Calculations on Sc replacing Al paired with Be replacing Al in wurtzite AlN (charge +1, spin 1, about C1 symmetry, nucleus: Al with 4 N at 1.85 to 1.94 Å, 3.81 Å from the atom with the most spin) with HSE06 (remark: the isotropic part lacks core polarization) yield an aluminum-27 A-tensor principal value closest to zero of -11.5 MHz, an intermediate-magnitude principal value of the ²⁷Al hyperfine tensor of -13.7 MHz and a ²⁷Al principal hyperfine constant A_ii (largest in magnitude) of -14.4 MHz.
Calculations on C on O's site next to Ga on Al's site in α-Al2O3 (R-3c) (charge -1, spin 1/2, about C1 symmetry, nucleus: Al with 5 O at 1.88 to 2.05 Å and 1 C at 1.89 Å, 1.89 Å from the atom with the most spin) with HSE06 (remark: the isotropic part lacks core polarization) yield an aluminum-27 A-tensor principal value closest to zero of -13.9 MHz, an intermediate-magnitude principal value of the ²⁷Al hyperfine tensor of -22.6 MHz and a ²⁷Al principal hyperfine constant A_ii (largest in magnitude) of -23.2 MHz.